DFT results

crystal & space group & method & K0 [GPa] \\
\hline
cubic Cs2NaCrF6 & Fm-3m & PBEsol & 41 \\
A15 Zr3Sn & Pm-3n & HSE06 & 108 \\